Simulation summary

At the r2SCAN+rVV10 level, the reaction N-H* + MoO2Br2 → N-MoO2Br* + HBr at a full inhibitor layer of acetic acid (bound by AcOH + NH2* → C2H3O2* + NH3; 4.3 per nm²) on amorphous Si3N4 with 4.3 NH2 and 4.3 NH per nm² (1.16 nm² cell) (remark: one patch of a glass that a learned potential made; the slab has a lower form) shows a partial charge of the reacting N atom at the transition state from Bader analysis of -1.94 e, a partial charge of the reacting H atom at the transition state from Bader analysis of 0.33 e, a partial charge of the reacting Mo atom at the transition state from Bader analysis of 2.44 e and a partial charge of the reacting Br atom at the transition state from Bader analysis of -0.40 e.